Simulation summary

Task: estimate the hybrid DFT (HSE06) result for the Sc_Zr–V_O center in monoclinic ZrO2 [P2_1/c] (charge +2, spin 1/2, on the O site with 3 Zr at a mean 2.09 Å, about C1 symmetry, nucleus: Zr with 7 O at 2.03 to 2.27 Å, 2.22 Å from the atom with the most spin) (remark: the isotropic part is numerically unsure by about 3 MHz; the isotropic part lacks core polarization).
Answer: isotropic ⁹¹Zr HFCC 6.73 MHz